DFT results

DFT (PBE) run on Ge1 Sb4 Si2 (P2_1/m) finished: mean distance from the Sb site to its 3 nearest neighbours = 2.710 Å
DFT (PBE) run on SiGe5Sb8 (Pm) finished: mean distance from the Sb site to its 3 nearest neighbours = 2.739 Å
rev-vdW-DF2 run on B2 N3 Sb1 (C2/m) finished: mean distance from the Sb site to its 3 nearest neighbours = 2.042 Å